{"compound": "unsupported 8-cation-layer (011) slab cleaved from ferroelectric o-Hf0.5Zr0.5O2 (Pca21)", "system": "polar axis c, Hf and Zr in alternate planes, with 1 × (O replaced by NH) on each face per 37 Å² cell, faces named by its polarization as cut", "method": "HSE06 on r²SCAN+rVV10 geometries", "remark": "not checked against measurements; the film left that phase as it relaxed, and what it became depends on the search; rough, as the bare film leaves this phase", "E_sub per O replaced by NH (referenced to the clean slab, NH3 consumed, H2O formed, negative if favored) [eV]": 1.151}
{"compound": "gaseous TiCl2(NMe2)", "system": "name: dichloro(dimethylamido)titanium", "method": "B2GP-PLYP-D3(BJ)//ωB97X-D3(BJ)", "remark": "not checked against measurements", "vertical IP [eV]": 7.44, "adiabatic ionization potential [eV]": 7.35, "vertical electron affinity (VEA) [eV]": 0.67, "adiabatic electron affinity (AEA) [eV]": 1.06, "first VDE of the corresponding monoanion [eV]": 1.43}
{"compound": "a-Si3N4 slab carrying 4.3 F and 4.3 NH per nm² of surface", "system": "etch step (*N)2SiF2 + HF(g) + H2O(g) → (*N)SiF3 + *NH + H2O(g) (HF breaking the Si-N back bond, with H2O as the proton's relay; once the site has reacted with 1 HF), 1.16 nm² slab cell, reaction at the Si with starting bonds of 1.58 and 1.58 Å to F and 1.72 and 1.74 Å to N, of which the 1.72 Å one is cleaved", "method": "HSE06-D3(BJ)//r²SCAN+rVV10", "remark": "not checked against measurements; its edge-sharing tetrahedra may be unusually reactive; one patch of a glass that a learned potential made; one site of one small amorphous model; the surface is metastable, as it has a lower form", "E_rxn (non-interacting products minus non-interacting reactants) [eV]": -0.93, "ΔE (separated reactants → adsorbed products) [eV]": -1.38}
{"compound": "gas-phase reaction MgCp2 + H2O → MgCp(OH) + CpH", "method": "transition-state theory on PBE0-D3(BJ)", "remark": "not checked against measurements; the saddle lies below the separated products; the barrier from the reactants' complex may be much higher", "log10 of the rate per molecule in s⁻¹ at a co-reactant partial pressure of 100 Pa and 200 °C": 1.1, "log10 of the rate per molecule in s⁻¹ at a co-reactant partial pressure of 100 Pa and 300 °C": 1.5, "log10 of the rate per molecule in s⁻¹ at a co-reactant partial pressure of 100 Pa and 400 °C": 1.8}